Calculated properties

The band of the antisymmetric Si-O stretch of O bonded to Ru and two Si (one mode per cell) at the reacting site after the step O-Ru(C5H5)* + H2O → O-Ru(OH)* + CpH (earlier: RuCp2 binds at O-H and loses Cp as CpH) on SiO2(101) (α-cristobalite, 4.9 single silanols/nm²) (cell area 1.6 nm²) was studied in r2SCAN+rVV10 (remark: such values missed their lab check in r2SCAN+rVV10; the product may have lower forms), where its harmonic frequency ω equals 1025 cm-1 and its vibrational wavenumber in the harmonic approximation with hydrogen exchanged for deuterium equals 1025 cm-1.
Within HSE06 at r2SCAN's lattice, C(i) in 3C-silicon carbide (3C polytype, charge 0, D2d symmetry, local vibrational mode: the highest of 2, mainly a stretch of C-C) (remark: the ground state's spin is unsure) is found to have a harmonic frequency ω of 1454 cm-1.
Within r2SCAN+rVV10, the band of the Si-H stretch of SiH bonded to two Ge and Si (one mode per cell) at the reacting site before the step H* + H* → H2(g) (at neighbouring atoms of two dimers in one row (Si-H and Si-H)) on otherwise clean Si0.25Ge0.75(001)-2×1 (cell area 2.5 nm²) is found to have a harmonic frequency ω of 2163 cm-1, an anharmonic frequency (Morse estimate) of 2084 cm-1 and a vibrational wavenumber in the harmonic approximation with hydrogen exchanged for deuterium of 1556 cm-1.
Within PBEsol, the band of the scissor of NH2 bonded to Si (2 modes per cell) at the reacting site after the step N-H* + Ru(EtCp)(dmpd) → N-Ru(EtCp)* + Hdmpd (dmpd = 2,4-dimethylpentadienyl) on β-phase Si3N4 (0001) surface with areal densities of 6.0 NH2/nm² and 6.0 NH/nm² (cell area 1.5 nm²) (remark: such values missed their lab check in r2SCAN+rVV10; the product may have lower forms) is found to have an ω_harm (intensity-weighted mean) of 1406 cm-1.
Within r2SCAN+rVV10, a gain peak (mostly the antisymmetric N-C stretch of CH2 bonded to C and N; the higher in wavenumber of 2 such) in the infrared difference spectrum (after less before, reacting groups only, field normal to the surface, 20 cm-1 line width) of the step Si-H* + Hf(NEt2)4 → Si-Hf(NEt2)3* + HNEt2 on Si(100)-(2×1):H with one H bonded to each Si of every dimer (cell area 1.2 nm²) (remark: the product may have lower forms) is found to have a harmonic frequency ω of 1223 cm-1.
Within r2SCAN+rVV10, the band of the bend of OH bonded to two Hf (mixed with the antisymmetric Hf-O stretch of O bonded to three Hf; the 4th highest in wavenumber of 4 such; one mode per cell) at the reacting site after the step O-H* + O-HfCl3* → (O)2HfCl2* + HCl (earlier: HfCl4 binds at O-H and loses Cl as HCl; one surface proton had also moved) on OH-terminated monoclinic HfO2(001) (7.6 bridging OH nm⁻²) (cell area 1.1 nm²) (remark: such values missed their lab check in r2SCAN+rVV10; the product may have lower forms) is found to have a harmonic frequency ω of 661 cm-1.
Within rev-vdW-DF2, the band of the antisymmetric Mo-O stretch of O bonded to Mo and Ru (one mode per cell) at the reacting site before the step MoO2Cl* → MoO2* + Cl* (earlier: MoO2Cl2 dissociates at its bond to Cl) on uncovered (0001) face of ruthenium (cell area 1.0 nm²) (remark: such values missed their lab check in r2SCAN+rVV10) is found to have a harmonic frequency ω of 736 cm-1.
Within r2SCAN+rVV10, the band of the Si-H stretch of SiH2 bonded to N and O (the lower in wavenumber of 2 such; one mode per cell) at the reacting site before the step O-H* + O-SiH2(NHtBu)* → (O)2SiH2* + tBuNH2 (earlier: SiH2(NHtBu)2 binds at O-H and loses NHtBu as tBuNH2) on amorphous InGaZnO4 with 6.9 OH per nm² (1.2 nm² cell) (remark: such values missed their lab check in r2SCAN+rVV10; one small patch, and a learned potential made the glass) is found to have a harmonic frequency ω of 2156 cm-1, an anharmonic frequency (Morse estimate) of 2077 cm-1 and a vibrational wavenumber in the harmonic approximation with hydrogen exchanged for deuterium of 1548 cm-1.
A Zn(Ga)-S(N) pair in gallium(III) nitride (charge 0, Cs symmetry, local vibrational mode: the 3rd highest of 3, in a phonon gap) was studied in RPBE at r2SCAN's lattice (remark: its lab check passed, but had no case like this), where its harmonic frequency ω equals 383 cm-1.
The band of the Si-O stretch of OH bonded to Si (2 modes per cell) at the reacting site after the step O-H* + MoO2Cl2 → O-MoO2Cl* + HCl on Si0.5Ge0.5(100), with OH on each dimer's Si and H on its Ge, on alternate sides of the row (1.2 nm² cell) was studied in PBEsol (remark: one random arrangement of the alloy; the product may have lower forms), where its ω_harm (intensity-weighted mean) equals 815 cm-1.
The band of the umbrella of CH3 bonded to Si (3 modes per cell) at the reacting site before the step Cl* + SiMe3* → SiMe3Cl (earlier: SiMe3Cl dissociates at its bond to Cl) on bare Ir(111) (1.0 nm² cell) was studied in rev-vdW-DF2 (remark: such values missed their lab check in r2SCAN+rVV10), where its ω_harm (intensity-weighted mean) equals 1225 cm-1.
The band of the O-H stretch of hydrogen-bonded OH bonded to three Al (one mode per cell) at the reacting site before the step O-H* + HfCl4 → O-HfCl3* + HCl on amorphous Al2O3 surface carrying 7.2 × 10¹⁴ OH/cm² (cell area 1.1 nm²) was studied in r2SCAN+rVV10 (remark: such values missed their lab check in r2SCAN+rVV10; one small patch, and a learned potential made the glass; other bonds also changed, which the equation doesn't show), where its harmonic frequency ω equals 2180 cm-1 and its vibrational wavenumber in the harmonic approximation with hydrogen exchanged for deuterium equals 1607 cm-1.